LAK on r2SCAN geometries run on amorphous phase of InGaZnO4 (3 K/ps quench), Zn atom (bonded to 4 O; 3.34 Å from the defect) at interstitial H (charge -1; as a hydroxyl; nearest metals Ga at 2.5 Å, Zn at 2.5 Å, In at 2.6 Å, In at 2.6 Å and Zn at 3.3 Å) (remark: such values missed their lab check; a learned potential made the glass; it may ionize in a larger cell; metals trap two of the electrons, and in HSE06 such forms are almost never as stable as charge +1) finished: quadrupole coupling C_Q of ⁶⁷Zn = -25.0 MHz